Relaxed structures from a DFT study of these cases:
- an N dangling bond (backed by three Ga) with added F near the interface of Al2SiO5 on GaN(0001)
- an N dangling bond (backed by three Ga) near the interface of Al2SiO5 on GaN(0001)

They can include metastable forms and reference structures, such as a clean host or a free molecule. Learned potentials proposed many of the starting structures, and made any amorphous part.

A periodic cell (Al30FGa75H3N75O76Si15), relaxed in r2SCAN:
275
Lattice="11.4785 0 0 -0.4415 11.47 0 0.5053 -0.5656 23.5528" pbc="T T T"
N 0.49 1.666 0.044
N 10.32 7.832 0.039
N 7.279 8.562 0.042
N 1.045 10.118 0.019
N 3.599 0.882 0.096
N 2.749 3.947 0.059
N 8.032 5.535 0.118
N 9.424 10.856 0.068
Ga 8.499 0.705 0.493
Ga 5.386 1.442 0.526
Ga 7.537 3.658 0.494
Ga 3.666 7.54 0.518
Ga 10.686 2.981 0.616
Ga 4.518 4.526 0.591
Ga 1.47 5.267 0.618
Ga 9.922 5.994 0.569
Ga 5.904 9.822 0.56
Ga 2.85 10.539 0.604
Ga 2.272 2.194 0.671
Ga 6.687 6.866 0.71
Ga 0.623 8.321 0.653
Ga 8.973 9.07 0.706
Ga -0.285 11.374 0.686
N 8.494 0.678 2.474
N 5.42 1.429 2.502
N 7.606 3.731 2.48
N 9.828 6.024 2.531
N 3.639 7.557 2.523
N 5.874 9.866 2.529
N 2.307 2.188 2.611
N 10.694 2.967 2.569
N 4.527 4.498 2.564
N 1.446 5.281 2.575
N 6.736 6.809 2.636
N 0.576 8.323 2.586
N 8.968 9.091 2.627
N 2.779 10.596 2.567
N -0.319 11.368 2.614
Ga 6.739 0.174 3.172
Ga 3.654 0.914 3.192
Ga 0.542 1.693 3.231
Ga 8.92 2.461 3.16
Ga 5.845 3.22 3.159
Ga 2.765 3.985 3.196
Ga 11.156 4.753 3.187
Ga 8.058 5.505 3.18
Ga 4.95 6.282 3.193
Ga 1.903 7.052 3.219
Ga 10.287 7.802 3.217
Ga 7.184 8.597 3.225
Ga 4.104 9.329 3.183
Ga 1.021 10.105 3.233
Ga 9.379 10.89 3.211
N 6.734 0.173 5.134
N 8.93 2.459 5.12
N 5.844 3.225 5.121
N 11.151 4.754 5.14
N 8.058 5.514 5.137
N 4.954 6.286 5.146
N 4.087 9.343 5.148
N 3.64 0.924 5.155
N 0.545 1.69 5.183
N 2.753 3.983 5.156
N 1.881 7.057 5.169
N 10.276 7.818 5.166
N 7.172 8.591 5.17
N 0.998 10.114 5.182
N 9.377 10.884 5.161
Ga 11.584 -0.094 5.822
Ga 8.495 0.684 5.788
Ga 5.402 1.448 5.773
Ga 2.317 2.202 5.804
Ga 10.694 2.973 5.774
Ga 7.606 3.728 5.766
Ga 4.519 4.502 5.773
Ga 1.438 5.266 5.784
Ga 9.827 6.027 5.77
Ga 6.72 6.795 5.769
Ga 3.649 7.563 5.8
Ga 0.565 8.333 5.817
Ga 8.94 9.095 5.795
Ga 5.842 9.862 5.797
Ga 2.766 10.612 5.816
N 8.499 0.685 7.739
N 5.386 1.457 7.724
N 10.697 2.974 7.729
N 7.602 3.729 7.72
N 4.505 4.508 7.726
N 1.435 5.274 7.735
N 9.831 6.034 7.714
N 6.708 6.797 7.723
N 3.645 7.562 7.745
N 8.934 9.092 7.749
N 5.831 9.867 7.75
N 11.568 -0.099 7.788
N 2.306 2.2 7.776
N 0.568 8.353 7.772
N 2.75 10.611 7.784
Ga 6.72 0.195 8.349
Ga 8.052 5.53 8.308
Ga 3.643 0.92 8.405
Ga 0.523 1.694 8.386
Ga 8.937 2.471 8.371
Ga 5.823 3.243 8.361
Ga 2.751 4.003 8.384
Ga 11.153 4.757 8.351
Ga 4.945 6.279 8.398
Ga 1.888 7.056 8.388
Ga 10.275 7.819 8.358
Ga 7.158 8.58 8.37
Ga 4.074 9.325 8.427
Ga 9.349 10.867 8.422
Ga 0.989 10.133 8.462
N 8.065 5.547 10.236
N 6.709 0.227 10.276
N 8.942 2.491 10.335
N 5.808 3.263 10.308
N 11.162 4.755 10.304
N 1.887 7.058 10.324
N 10.298 7.81 10.294
N 7.141 8.574 10.317
N 3.635 0.917 10.378
N 0.496 1.691 10.353
N 2.734 4.007 10.355
N 4.93 6.262 10.359
N 4.07 9.3 10.379
N 9.3 10.861 10.4
N 0.969 10.167 10.479
Ga 9.824 6.039 10.849
Ga 5.4 1.466 10.944
Ga 2.28 2.206 10.877
Ga 7.589 3.792 10.854
Ga 6.709 6.78 10.888
Ga 0.568 8.322 10.945
Ga 5.839 9.889 10.918
Ga 11.477 -0.066 11.042
Ga 8.435 0.718 10.973
Ga 10.693 3.006 10.969
Ga 4.494 4.508 11.036
Ga 1.427 5.302 10.955
Ga 8.912 9.021 11.01
Ga 3.631 7.528 11.112
Ga 2.804 10.591 11.094
H 9.068 8.693 12.493
O 5.963 10.377 12.632
O 2.215 2.099 12.741
O 7.554 3.833 12.703
O 9.776 5.678 12.698
O 6.817 6.408 12.677
O 8.331 1.091 12.849
O 5.446 1.826 12.806
O 0.891 8.182 12.768
O 11.061 0.37 12.896
O 11.083 3.159 12.877
O 4.145 4.167 12.905
O 1.169 5.46 12.855
O 3.537 7.096 12.892
O 3.26 10.424 12.863
Al 7.099 2.273 13.435
Al 0.594 1.775 13.497
Al 11.126 4.834 13.478
Al 8.172 5.441 13.497
Al 3.85 2.254 13.592
Al 2.12 6.674 13.788
Al 9.484 0.172 13.893
O 8.105 10.085 14.013
Si 6.42 10.077 14.113
Si 0.501 8.831 14.199
Al 6.33 7.043 14.284
Si 2.822 10.804 14.346
Si 4.252 4.772 14.436
O 1.279 10.23 14.421
O 10.453 8.91 14.546
O 3.448 0.898 14.621
O 8.104 7.045 14.614
O 5.896 8.645 14.618
O 5.537 5.599 14.848
O 8.703 4.487 14.873
Al 8.789 8.643 14.892
O 7.076 2.4 15.116
O 4.057 3.262 15.131
O 2.923 5.523 15.079
O 1.12 7.552 15.09
O 6.47 -0.303 15.214
O 0.745 1.694 15.17
O 11.169 5.232 15.256
O 9.693 0.716 15.487
O 3.496 10.276 15.804
Si 9.732 4.735 16.014
Al 11.547 6.737 16.443
O 8.474 9.234 16.45
Al 0.977 0.764 16.543
Al 5.495 -0.305 16.621
Si 6.628 2.438 16.612
Al 3.515 2.404 16.725
O 5.239 1.532 16.835
O 10.069 3.329 16.797
O 1.759 3.489 16.868
Al 2.753 5.037 16.933
O 9.675 6.087 16.949
O 0.685 10.522 16.861
Al 9.444 1.328 17.037
O 2.618 0.938 17.252
O 6.541 3.879 17.287
Al 2.566 10.602 17.342
O 1.462 6.183 17.4
O 11.094 8.112 17.431
O 7.735 1.63 17.587
Al 11.694 3.217 17.608
O 3.905 6.541 17.644
O 6.733 6.824 17.682
O 3.919 3.857 17.773
O 11.289 1.382 17.863
Si 8.129 9.711 17.903
Si 0.339 9.384 17.992
O 6.541 10.216 17.964
O 9.388 -0.284 18.221
Al 8.447 6.742 18.228
O 1.987 9.024 18.16
O 4.133 10.755 18.16
Al 2.443 7.308 18.424
Si 5.34 6.832 18.462
Al 5.447 4.019 18.631
O 8.462 8.435 18.855
O 11.34 4.183 18.998
Al 5.274 9.883 19.129
O 4.868 8.194 19.241
O 11.222 10.182 19.225
Al 10.745 0.157 19.281
O 8.84 5.334 19.304
O 9.217 2.607 19.421
Al 7.56 1.936 19.45
O 5.471 5.569 19.521
O 5.976 2.674 19.633
Si 9.851 4.147 19.64
O 2.105 6.977 20.029
O 7.713 0.462 20.438
O 10.719 0.961 20.89
O 5.546 10.075 20.899
O 10.296 3.805 21.228
O 9.503 7.309 21.24
O 1.714 -0.373 21.282
O 1.553 2.571 21.294
O 7.622 2.721 21.312
O 2.413 4.705 21.303
O 6.363 7.422 21.326
O 3.046 9.212 21.291
O 0.365 8.605 21.428
O 8.13 9.719 21.398
O 4.523 1.845 21.5
Al 9.391 2.205 21.465
Si 5.942 2.726 21.533
O 5.089 4.146 21.512
Al 5.506 5.86 21.535
O 0.428 6.017 21.502
Si 2.378 6.333 21.482
O 4.004 6.777 21.525
Al 4.66 8.489 21.526
Si 6.942 10.772 21.504
Al 0.602 4.171 21.597
Al 0.879 1.035 21.728
Al 3.315 3.193 21.724
Al 7.977 8.008 21.684
Si 10.963 7.309 21.836
Si 1.597 9.621 21.79
F 8.236 5.191 22.235
H 4.104 0.423 22.625
H 9.915 10.212 22.601
N 7.227 -0.381 23.271
N 9.449 1.914 23.371
N 6.264 2.642 23.428
N 2.347 6.504 23.392
N 11.728 4.147 23.516
N 5.543 5.727 23.546
N 4.684 8.751 23.473

A periodic cell (Al30FGa75H3N75O76Si15, charge +1, net moment 1 μB), relaxed in r2SCAN:
275
Lattice="11.4785 0 0 -0.4415 11.47 0 0.5053 -0.5656 23.5528" pbc="T T T"
N 0.488 1.666 0.043
N 10.32 7.832 0.037
N 7.28 8.564 0.039
N 1.046 10.117 0.019
N 3.599 0.881 0.094
N 2.747 3.945 0.058
N 8.031 5.537 0.113
N 9.424 10.856 0.068
Ga 8.499 0.706 0.489
Ga 5.385 1.442 0.522
Ga 7.535 3.659 0.482
Ga 3.664 7.541 0.505
Ga 10.682 2.981 0.608
Ga 4.515 4.527 0.583
Ga 1.468 5.267 0.612
Ga 9.922 5.995 0.561
Ga 0.622 8.322 0.649
Ga 5.905 9.824 0.552
Ga 2.85 10.537 0.595
Ga 2.269 2.192 0.664
Ga 6.688 6.87 0.703
Ga 8.974 9.07 0.699
Ga -0.285 11.374 0.68
N 8.495 0.678 2.474
N 5.419 1.428 2.501
N 7.605 3.732 2.476
N 9.828 6.024 2.529
N 3.639 7.556 2.518
N 5.874 9.866 2.526
N 2.306 2.186 2.609
N 10.693 2.966 2.566
N 4.525 4.499 2.561
N 1.447 5.28 2.572
N 6.737 6.809 2.632
N 0.577 8.322 2.584
N 8.969 9.09 2.624
N 2.78 10.595 2.563
N -0.318 11.366 2.612
Ga 6.74 0.173 3.169
Ga 3.655 0.912 3.189
Ga 0.542 1.691 3.227
Ga 8.92 2.46 3.156
Ga 5.848 3.218 3.155
Ga 2.766 3.981 3.193
Ga 11.156 4.75 3.183
Ga 8.06 5.504 3.176
Ga 4.953 6.281 3.188
Ga 1.904 7.049 3.215
Ga 10.288 7.801 3.213
Ga 7.186 8.596 3.22
Ga 4.107 9.327 3.178
Ga 1.023 10.103 3.23
Ga 9.38 10.889 3.208
N 6.732 0.175 5.131
N 8.928 2.46 5.117
N 5.843 3.226 5.117
N 11.149 4.754 5.137
N 8.057 5.515 5.134
N 4.953 6.287 5.142
N 4.087 9.344 5.144
N 3.638 0.924 5.152
N 0.543 1.691 5.18
N 2.751 3.983 5.153
N 1.88 7.056 5.166
N 10.275 7.818 5.164
N 7.171 8.592 5.166
N 0.997 10.114 5.179
N 9.377 10.885 5.159
Ga 11.581 -0.092 5.822
Ga 8.493 0.686 5.787
Ga 5.399 1.449 5.773
Ga 2.314 2.202 5.805
Ga 10.691 2.974 5.775
Ga 7.603 3.73 5.766
Ga 4.516 4.504 5.773
Ga 1.435 5.268 5.785
Ga 9.824 6.03 5.77
Ga 6.718 6.798 5.769
Ga 3.647 7.565 5.8
Ga 0.562 8.335 5.817
Ga 8.938 9.098 5.795
Ga 5.839 9.865 5.796
Ga 2.763 10.613 5.817
N 8.499 0.686 7.736
N 5.385 1.458 7.722
N 10.696 2.974 7.727
N 7.601 3.729 7.717
N 4.504 4.508 7.724
N 1.435 5.273 7.733
N 9.831 6.033 7.712
N 6.707 6.797 7.721
N 3.644 7.561 7.742
N 8.934 9.092 7.747
N 5.831 9.867 7.746
N 11.568 -0.099 7.786
N 2.305 2.2 7.774
N 0.568 8.352 7.77
N 2.75 10.61 7.782
Ga 8.053 5.529 8.311
Ga 6.721 0.194 8.351
Ga 3.643 0.919 8.409
Ga 0.523 1.693 8.39
Ga 8.938 2.47 8.376
Ga 5.823 3.242 8.365
Ga 2.751 4.001 8.39
Ga 11.153 4.755 8.356
Ga 4.945 6.277 8.403
Ga 1.888 7.053 8.392
Ga 10.275 7.818 8.361
Ga 7.159 8.58 8.372
Ga 4.075 9.324 8.43
Ga 9.351 10.868 8.424
Ga 0.99 10.132 8.467
N 8.064 5.547 10.235
N 6.708 0.228 10.274
N 8.941 2.491 10.335
N 5.806 3.264 10.308
N 11.161 4.755 10.303
N 1.885 7.057 10.323
N 10.298 7.809 10.294
N 7.142 8.574 10.316
N 3.635 0.916 10.378
N 0.495 1.691 10.351
N 2.733 4.007 10.355
N 4.929 6.262 10.358
N 4.071 9.299 10.377
N 9.3 10.862 10.397
N 0.968 10.167 10.477
Ga 5.398 1.467 10.949
Ga 2.278 2.206 10.881
Ga 7.587 3.793 10.86
Ga 9.822 6.038 10.856
Ga 6.708 6.781 10.895
Ga 5.837 9.89 10.922
Ga 11.475 -0.065 11.048
Ga 8.433 0.719 10.978
Ga 10.691 3.007 10.976
Ga 4.491 4.509 11.046
Ga 1.424 5.302 10.965
Ga 0.567 8.323 10.951
Ga 8.91 9.026 11.011
Ga 3.627 7.529 11.117
Ga 2.802 10.591 11.099
H 9.075 8.701 12.493
O 5.97 10.379 12.632
O 2.214 2.098 12.74
O 7.553 3.832 12.705
O 9.775 5.677 12.699
O 6.817 6.407 12.678
O 8.332 1.088 12.849
O 5.447 1.825 12.805
O 0.886 8.18 12.766
O 11.06 0.369 12.895
O 11.082 3.158 12.876
O 4.144 4.165 12.908
O 1.166 5.457 12.859
O 3.533 7.09 12.89
O 3.264 10.405 12.861
Al 7.1 2.271 13.439
Al 0.593 1.775 13.501
Al 11.122 4.832 13.487
Al 8.172 5.44 13.505
Al 3.849 2.25 13.595
Al 2.122 6.666 13.798
Al 9.484 0.168 13.897
O 8.105 10.079 14.017
Si 6.42 10.073 14.116
Si 0.498 8.827 14.199
Al 6.328 7.04 14.29
Si 2.821 10.795 14.343
Si 4.254 4.766 14.442
O 1.276 10.227 14.415
O 10.449 8.903 14.543
O 3.45 0.887 14.61
O 8.102 7.041 14.618
O 5.89 8.643 14.615
O 5.541 5.591 14.848
O 8.717 4.479 14.87
Al 8.789 8.637 14.903
O 7.078 2.4 15.118
O 4.054 3.256 15.133
O 2.926 5.521 15.084
O 1.12 7.55 15.089
O 6.469 -0.304 15.213
O 0.747 1.699 15.172
O 11.172 5.231 15.262
O 9.697 0.716 15.488
O 3.493 10.271 15.802
Si 9.735 4.733 16.02
Al 11.546 6.737 16.446
Al 0.978 0.767 16.545
O 8.472 9.229 16.458
Al 5.484 -0.298 16.613
Si 6.63 2.439 16.614
Al 3.513 2.409 16.735
O 5.238 1.537 16.837
O 10.072 3.33 16.808
O 1.763 3.489 16.88
Al 2.753 5.04 16.94
O 0.684 10.523 16.859
Al 9.447 1.325 17.04
O 9.673 6.087 16.951
O 2.621 0.938 17.249
O 6.55 3.88 17.291
Al 2.564 10.601 17.34
O 1.462 6.184 17.403
O 11.093 8.113 17.43
O 7.737 1.629 17.588
Al 11.697 3.218 17.621
O 3.906 6.551 17.652
O 6.731 6.831 17.689
O 3.925 3.866 17.774
O 11.292 1.383 17.867
Si 8.131 9.71 17.911
Si 0.338 9.386 17.99
O 6.547 10.218 17.975
O 9.391 -0.283 18.223
Al 8.447 6.744 18.231
O 1.986 9.026 18.16
O 4.133 10.754 18.154
Al 2.439 7.312 18.423
Si 5.34 6.839 18.471
Al 5.453 4.025 18.631
O 8.464 8.435 18.865
O 11.344 4.182 19.016
Al 5.274 9.889 19.127
O 11.225 10.181 19.227
Al 10.749 0.156 19.28
O 8.839 5.336 19.308
O 4.87 8.199 19.263
Al 7.561 1.938 19.444
O 9.216 2.609 19.428
O 5.472 5.572 19.527
O 5.977 2.676 19.636
Si 9.849 4.15 19.647
O 2.106 6.983 20.031
O 7.734 0.48 20.456
O 10.72 0.96 20.89
O 5.551 10.087 20.897
O 10.29 3.805 21.236
O 9.504 7.308 21.24
O 1.719 -0.371 21.285
O 1.555 2.57 21.292
O 7.618 2.737 21.32
O 2.412 4.705 21.302
O 6.363 7.422 21.327
O 3.051 9.214 21.295
O 0.366 8.607 21.429
O 8.132 9.723 21.403
O 4.523 1.843 21.5
Al 9.384 2.199 21.454
Si 5.94 2.728 21.522
O 5.083 4.145 21.515
Al 5.506 5.859 21.521
O 0.431 6.017 21.503
Si 2.377 6.332 21.478
O 4.003 6.775 21.532
Al 4.666 8.487 21.505
Si 6.947 10.778 21.503
Al 0.6 4.169 21.582
Al 0.878 1.035 21.722
Al 3.314 3.191 21.718
Al 7.978 8.01 21.672
Si 10.965 7.31 21.831
Si 1.6 9.622 21.785
F 8.239 5.197 22.235
H 4.106 0.424 22.622
H 9.913 10.213 22.6
N 7.228 -0.38 23.273
N 9.446 1.912 23.369
N 6.261 2.642 23.431
N 2.346 6.502 23.394
N 11.728 4.146 23.512
N 5.545 5.727 23.545
N 4.687 8.751 23.467

A periodic cell (Al30FGa75H3N75O76Si15, charge +2), relaxed in r2SCAN:
275
Lattice="11.4785 0 0 -0.4415 11.47 0 0.5053 -0.5656 23.5528" pbc="T T T"
N 10.315 7.83 0.047
N 7.268 8.569 0.041
N 1.037 10.118 0.023
N 3.588 0.888 0.086
N 0.478 1.671 0.055
N 2.741 3.948 0.055
N 8.024 5.544 0.111
N 9.414 10.855 0.065
Ga 8.484 0.699 0.493
Ga 5.376 1.444 0.512
Ga 7.526 3.664 0.464
Ga 3.654 7.556 0.48
Ga 5.891 9.833 0.541
Ga 10.658 2.982 0.597
Ga 4.504 4.535 0.577
Ga 1.454 5.267 0.605
Ga 9.916 5.993 0.559
Ga 2.843 10.542 0.585
Ga 2.26 2.196 0.662
Ga 6.681 6.876 0.7
Ga 0.613 8.325 0.65
Ga 8.967 9.071 0.695
Ga -0.296 11.375 0.678
N 8.487 0.674 2.478
N 5.412 1.43 2.496
N 7.598 3.733 2.468
N 9.823 6.021 2.529
N 3.633 7.557 2.505
N 5.866 9.865 2.52
N 2.3 2.186 2.607
N 10.682 2.965 2.561
N 4.518 4.501 2.554
N 1.44 5.277 2.568
N 6.731 6.809 2.629
N 0.571 8.32 2.586
N 8.962 9.089 2.622
N 2.774 10.595 2.557
N -0.327 11.365 2.611
Ga 5.844 3.217 3.149
Ga 6.732 0.171 3.166
Ga 3.651 0.911 3.185
Ga 0.534 1.691 3.221
Ga 8.911 2.459 3.153
Ga 2.76 3.979 3.191
Ga 11.15 4.746 3.182
Ga 8.055 5.5 3.173
Ga 4.948 6.282 3.183
Ga 1.901 7.046 3.209
Ga 10.282 7.797 3.211
Ga 7.18 8.596 3.215
Ga 4.102 9.326 3.172
Ga 1.018 10.103 3.226
Ga 9.374 10.887 3.208
N 6.726 0.173 5.127
N 3.633 0.922 5.148
N 8.922 2.459 5.115
N 5.837 3.225 5.113
N 2.747 3.98 5.15
N 11.144 4.75 5.137
N 8.051 5.513 5.132
N 4.948 6.283 5.136
N 4.082 9.34 5.137
N 0.537 1.69 5.175
N 1.875 7.051 5.161
N 10.268 7.815 5.161
N 7.166 8.589 5.161
N 0.991 10.112 5.176
N 9.37 10.883 5.158
Ga 11.575 -0.092 5.817
Ga 8.485 0.686 5.785
Ga 5.394 1.448 5.77
Ga 2.307 2.201 5.802
Ga 10.685 2.971 5.777
Ga 7.598 3.729 5.766
Ga 4.509 4.502 5.775
Ga 1.429 5.264 5.786
Ga 9.818 6.027 5.77
Ga 6.711 6.796 5.768
Ga 3.64 7.561 5.795
Ga 0.555 8.331 5.811
Ga 8.932 9.096 5.793
Ga 5.834 9.864 5.79
Ga 2.757 10.611 5.81
N 8.494 0.685 7.733
N 5.386 1.453 7.718
N 10.695 2.968 7.73
N 7.6 3.725 7.717
N 4.499 4.501 7.726
N 1.433 5.264 7.734
N 9.827 6.027 7.711
N 6.703 6.792 7.72
N 3.64 7.551 7.735
N 8.929 9.088 7.744
N 5.832 9.862 7.739
N 11.563 -0.099 7.778
N 2.303 2.194 7.77
N 0.56 8.342 7.763
N 2.747 10.604 7.773
Ga 8.05 5.523 8.315
Ga 6.721 0.187 8.352
Ga 3.644 0.915 8.397
Ga 0.525 1.687 8.396
Ga 8.937 2.465 8.38
Ga 5.824 3.237 8.366
Ga 2.747 3.99 8.398
Ga 11.151 4.749 8.36
Ga 4.943 6.269 8.406
Ga 1.884 7.046 8.389
Ga 10.267 7.812 8.361
Ga 7.156 8.574 8.373
Ga 4.077 9.314 8.413
Ga 0.98 10.124 8.449
Ga 9.348 10.866 8.416
N 8.063 5.541 10.238
N 6.713 0.215 10.278
N 8.944 2.487 10.342
N 5.81 3.259 10.307
N 11.159 4.75 10.306
N 1.881 7.051 10.319
N 10.285 7.803 10.296
N 7.14 8.565 10.318
N 3.644 0.906 10.363
N 0.505 1.683 10.361
N 2.727 3.988 10.367
N 4.927 6.252 10.362
N 4.074 9.287 10.352
N 0.951 10.157 10.449
N 9.299 10.862 10.383
Ga 5.406 1.46 10.942
Ga 2.291 2.183 10.903
Ga 7.59 3.791 10.869
Ga 9.819 6.032 10.866
Ga 6.706 6.772 10.907
Ga 0.557 8.317 10.94
Ga 5.83 9.881 10.924
Ga 11.469 -0.073 11.045
Ga 8.437 0.714 10.982
Ga 10.698 3.001 10.982
Ga 4.487 4.498 11.048
Ga 1.423 5.297 10.971
Ga 8.905 9.032 11.006
Ga 2.785 10.576 11.03
Ga 3.623 7.527 11.112
H 9.078 8.789 12.504
O 5.937 10.335 12.645
O 7.572 3.829 12.714
O 9.785 5.677 12.707
O 6.832 6.401 12.689
O 5.475 1.824 12.796
O 2.267 1.954 12.771
O 0.833 8.168 12.757
O 3.163 10.32 12.794
O 11.04 0.361 12.891
O 8.332 1.065 12.858
O 11.129 3.149 12.877
O 4.125 4.137 12.896
O 1.173 5.46 12.86
O 3.524 7.098 12.885
Al 7.122 2.269 13.442
Al 0.599 1.74 13.502
Al 11.133 4.827 13.498
Al 8.189 5.433 13.53
Al 3.885 2.188 13.613
Al 2.111 6.688 13.795
Al 9.477 0.149 13.916
Si 6.38 10.05 14.141
O 8.07 10.07 14.082
Si 0.428 8.826 14.181
Al 6.301 7.005 14.3
O 1.132 10.29 14.325
Si 2.72 10.698 14.263
Si 4.211 4.741 14.427
O 3.749 0.718 14.629
O 5.878 8.61 14.634
O 10.389 8.843 14.563
O 8.07 7.004 14.665
O 5.516 5.54 14.837
O 8.796 4.452 14.863
Al 8.733 8.611 14.975
O 7.089 2.401 15.122
O 3.954 3.231 15.113
O 2.916 5.539 15.086
O 1.125 7.593 15.081
O 6.397 -0.309 15.204
O 0.886 1.682 15.155
O 11.222 5.241 15.268
O 9.767 0.735 15.488
O 3.307 10.101 15.7
Si 9.793 4.724 16.032
Al 5.026 0.001 16.161
Al 0.089 6.757 16.441
O 8.44 9.231 16.523
Al 1.013 0.769 16.554
Si 6.663 2.471 16.626
O 5.197 1.693 16.803
Al 3.472 2.516 16.805
O 10.137 3.342 16.842
Al 2.787 5.111 16.947
O 0.697 10.522 16.873
O 1.803 3.51 16.958
O 9.713 6.082 16.956
Al 9.46 1.263 17.067
O 2.701 0.916 17.172
O 6.636 3.913 17.314
Al 2.559 10.521 17.315
O 1.484 6.22 17.412
O 11.12 8.133 17.415
O 7.743 1.611 17.585
Al 0.252 3.229 17.693
O 3.935 6.615 17.662
O 3.978 3.968 17.767
O 6.774 6.908 17.768
O 11.381 1.399 17.894
O 4.224 10.757 17.889
Si 0.346 9.39 18.015
Si 8.256 9.672 18.031
O 9.518 -0.276 18.212
O 1.997 9.036 18.205
Al 8.508 6.717 18.256
O 6.792 10.175 18.383
Si 5.359 6.908 18.507
Al 2.462 7.334 18.45
Al 5.508 4.076 18.63
O 8.729 8.369 18.882
Al 5.268 9.965 19.047
O 11.375 4.165 19.109
Al 10.834 0.184 19.299
O 8.855 5.305 19.32
O 4.83 8.264 19.297
O 11.275 10.185 19.264
Al 7.563 1.947 19.428
O 9.228 2.585 19.419
O 5.486 5.616 19.54
O 5.971 2.676 19.609
Si 9.85 4.119 19.688
O 2.088 6.988 20.044
O 7.877 0.594 20.598
O 10.744 0.958 20.905
O 5.511 10.198 20.87
O 1.722 -0.359 21.305
O 1.562 2.569 21.288
O 7.595 2.847 21.311
O 10.257 3.759 21.272
O 2.399 4.709 21.302
O 9.487 7.3 21.271
O 6.348 7.45 21.316
O 3.033 9.223 21.287
Al 9.319 2.123 21.435
Al 4.662 8.522 21.437
O 0.352 8.608 21.44
O 8.099 9.719 21.378
O 4.523 1.858 21.489
Si 5.931 2.758 21.508
O 5.059 4.165 21.501
Al 5.495 5.878 21.509
O 0.412 6.013 21.506
Si 2.368 6.333 21.487
O 3.991 6.792 21.533
Si 6.937 10.8 21.49
Al 0.578 4.159 21.551
Al 0.881 1.045 21.738
Al 3.307 3.199 21.708
Al 7.965 8.015 21.675
Si 10.955 7.308 21.837
Si 1.586 9.625 21.787
F 8.241 5.224 22.241
H 4.098 0.428 22.613
H 9.906 10.218 22.597
N 7.218 -0.384 23.276
N 9.422 1.897 23.368
N 6.249 2.647 23.425
N 2.336 6.502 23.396
N 4.678 8.762 23.442
N 11.72 4.143 23.506
N 5.541 5.734 23.536
